{"compound": "C15 TiCo2", "system": "biaxial ε∥ = +1%, (110) plane", "method": "DFT-HSE06", "density of states N(E) averaged over approximately EF ± 0.2 eV [states/eV per atom]": 0.908, "strain energy per atom [meV atom⁻¹]": 0.259, "mean in-plane stress (negative in compression) [GPa]": 2.333}